- ScGa3Al2N6 (P2): r2SCAN onset of the high-absorption region (α ≥ 10/μm) 4.275 eV, reflectance at 589 nm 16.62 %, index of refraction n for 589 nm light 2.377, Im(ñ) at 589 nm 0.000, index of refraction n for 193 nm light 2.889, Im(ñ) at 193 nm 1.751
- δ-Al3Ni2 (P-3m1), Bi substituting for Ni, 1 in 12: PET-OMat-S (machine-learned potential) ΔE_sub 4.33 eV
- Rh6Bi3Te8Se (P1, triclinic), middle pair: HSE06 (remark: doubtful: it includes the strain energy of another functional's geometry) energy change ΔE on forming the pair from isolated defects 0.081 eV
- CaLaPt2Ni6B2 (P6/mmm), neutral B-on-Pt antisite, 36-atom cell: PBEsol average DOS within approximately ±0.4 eV of the Fermi level 0.440 states/eV per atom
- MgCdZnSe3 (P63mc, hexagonal): MACE-MPA-0 (machine-learned potential) elastic stiffness c44 14.77 GPa, Poisson's ratio ν_H in the Hill approximation 0.330, longitudinal wave speed c_L in a polycrystal 3.921 km/s, S-wave velocity of the polycrystalline material 1.977 km/s, θ_D from elastic constants 219.8 K
- Sc2Pd2Ag (P4/mbm), Zn substituting for Pd, 1 in 12: HSE06 average DOS within approximately ±0.4 eV of the Fermi level 0.540 states/eV per atom
- Sr2Ca2MgIn3 (R3m, rhombohedral): HSE12s+SOC average DOS within approximately ±0.4 eV of the Fermi level 0.465 states/eV per atom, alloy formation enthalpy from the R-3m parent compounds Sr4MgIn3 and Ca4MgIn3 4.231 meV atom⁻¹
- Pt2SSeTe2 (P-3m1, trigonal), Br_S, 1 in 6: PET-MAD-S 1.6 (machine-learned potential) (remark: doubtful: it includes the strain energy of another functional's geometry) ΔE_sub 0.21 eV
- (10-11)-oriented Y4Rh2Au surface (R-3m, rhombohedral), 12.4 Å film: PBEsol electron work function 3.00 eV
- MgPbBr4 (P2/m), sheet, 2 layers: r²SCAN+rVV10 cleaving energy 0.19 J/m2
- YInSe3 (P3m1, trigonal), sheet, 1 layer: rSCAN (remark: doubtful) valence band maximum below the vacuum level 7.13 eV
- YRhH6 (R-3m): HISS calculated largest E_g near the Fermi energy 2.394 eV, calculated HOMO-LUMO gap 2.394 eV
- (110)-oriented W3Cr2 surface (P4/mmm, tetragonal), 4.3 Å film: r2SCAN average DOS within approximately ±0.2 eV of the Fermi level 1.048 states/eV per atom
- Co5Cu3Al2 (Pm, monoclinic): PBEsol volumetric mass density 7.888 g cm⁻³, mean NN distance 2.427 Å, a 4.496 Å, lattice parameter b 2.543 Å, cell parameter along the c axis 10.09 Å, conventional-cell β 100.4 °
- CsK2Cu3Sb2 (R-3m): r2SCAN a 6.130 Å, cell parameter along the c axis 22.12 Å
- ZrRuAl (P31m, trigonal), Sn_Al, 1 in 9: HSE06 ΔE_sub 0.17 eV
- YLuCl6 (Fm-3m, cubic): r2SCAN atomic volume 35.4 Å³ per atom
- Sc3Pd2Al2Ga2 (Pm, monoclinic): r2SCAN (remark: doubtful) a 6.712 Å
- Ru3Co6Cu5 (P3m1, trigonal): r2SCAN (remark: doubtful) Hill-averaged shear modulus G_H 80.51 GPa, E_VRH 213.6 GPa, elastic stiffness c11 340.9 GPa, elastic stiffness c12 175.1 GPa, elastic stiffness c13 123.8 GPa, elastic stiffness c33 328.7 GPa
- VW (Pm-3m, cubic), Mo_V, 1 in 16: MGGAC average DOS within approximately ±0.4 eV of the Fermi level 0.837 states/eV per atom
- (110)-oriented ZrCu2Ga surface (Fm-3m, cubic), 6.5 Å film: LDA (remark: doubtful: it includes the strain energy of another functional's geometry) surface energy 1.92 J/m2
- Pt2AgGa2 (P4/mbm, tetragonal): r2SCAN a 7.475 Å, cell parameter along the c axis 2.819 Å
- Nb3Rh (Pm-3n), Li substituting for Rh, 1 in 8: rev-vdW-DF2 (remark: doubtful: it includes the strain energy of another functional's geometry) ΔE_sub 2.49 eV
- Ba2Mg6Sn3 (P-62m): SevenNet-l3i5 (machine-learned potential) (remark: without LO-TO splitting) highest phonon wavenumber at q = 0 (without LO–TO splitting) 232 cm-1
- MgC2 (P42/mnm), (110) surface, 13.9 Å film: PET-MAD-S 1.6 (machine-learned potential) surface energy 0.82 J/m2
- Mo2Se3Te (P2/m), sheet, 2 layers: LDA electron affinity χ 3.94 eV
- ZrTa3C4 (I4/mmm, tetragonal), v_C⁰ (next to 5 Ta and 1 Zr), 40-atom cell: r2SCAN average outward relaxation of the first-neighbor shell around the defect 0.110 Å, max. displacement of host atoms 0.123 Å
- Cu2NiSiO5 (C2/m, monoclinic): PBEsol (remark: doubtful: the moment doesn't fit the electron count, so bands are partly filled on this k-mesh) average DOS within approximately ±0.4 eV of the Fermi level 0.305 states/eV per atom, spin polarisation in the vicinity of the Fermi level -12.92 %, largest single-site spin moment (m_max) 1.554 Bohr magnetons
- (11-20)-oriented RuRh2Pd surface (R-3m, rhombohedral), 8.0 Å film: HSE12 (remark: doubtful: it includes the strain energy of another functional's geometry) surface energy 2.38 J/m2
- ZrCoC (P-62m): r2SCAN average DOS within approximately ±0.4 eV of the Fermi level 0.344 states/eV per atom, spin polarisation in the vicinity of the Fermi level -32.46 %, largest single-site spin moment (m_max) 1.229 Bohr magnetons
- InGa3As4 (Pm), Hg substituting for Ga (site 1 of 3), 1 in 12: HSE06 calculated largest E_g near the Fermi energy 0.622 eV, calculated HOMO-LUMO gap 0.000 eV; vs measured: In0.25Ga0.75As (alloy, F-43m): band gap 1.18 eV (film, strained on GaAs, optical measurement)
- MgV2O6 (C2/m), H substituting for O (2-fold site), 1 in 36: HSE06 (remark: doubtful: it includes the strain energy of another functional's geometry) ΔE_sub 3.17 eV